crystal	symmetry	method	mixing enthalpy with respect to P3m1 GaAlN$_{2}$ and P3m1 GaAlAs$_{2}$ [meV per atom]
Ga$_{3}$Al$_{3}$As$_{2}$N$_{4}$	Cm	PBEsol	157.5